Simulation summary

Within r²SCAN+rVV10, MgSb2S4 (20-3) (C2/m, monoclinic) is found to have a surface energy per unit area of 0.39 J m-2.
Within r²SCAN+rVV10, BaHgSnTe4 (311) (Ama2, orthorhombic) is found to have a surface energy per unit area of 0.39 J m-2.
Within DFT-r2SCAN, Ru2B3 (11-22) (P63/mmc, hexagonal) is found to have a surface energy per unit area of 2.97 J m-2.
Within DFT-r2SCAN, Au4O5Te (211) (I-4m2, tetragonal) is found to have a surface energy per unit area of 0.39 J m-2.